(11-20)-oriented Cr1 O6 Os1 Tl1 surface (space group P312), film thickness 10.2 Å
functional: EV93
total magnetic moment per atom: 0.2 μ_B/atom

Co3NiCu2 (space group P-6m2), (11-20) surface, 3.7 Å film
functional: r²SCAN
total magnetic moment per atom: 1.1 μ_B/atom

gadolinium monosilicide, slab model of the (010) surface, ~8 Å thick, outermost Gd replaced by La
functional: GGA-PBEsol
total magnetic moment per atom: 1.8 μ_B/atom

(010)-oriented Se4 Ta2 Ti1 surface (space group C2/m), film thickness 8.5 Å
functional: GGA-PBEsol
total magnetic moment per atom: 0.1 μ_B/atom

Cs4RhO4 (space group I4/m), (100) surface, 8.6 Å film
functional: HSE
remark: not the ground state
total magnetic moment per atom: 0.3 μ_B/atom

(11-20)-oriented Co3 Rh1 Ru2 surface (space group P3m1), film thickness 6.6 Å
functional: GGA-PBEsol
total magnetic moment per atom: 0.9 μ_B/atom

(11-20)-oriented Er1 O2 Rb1 surface (space group R-3m), film thickness 5.2 Å
functional: r²SCAN
total magnetic moment per atom: 0.8 μ_B/atom

LaFe2Si (space group R3m), (11-20) surface, 7.8 Å film
functional: HSE
total magnetic moment per atom: 1.2 μ_B/atom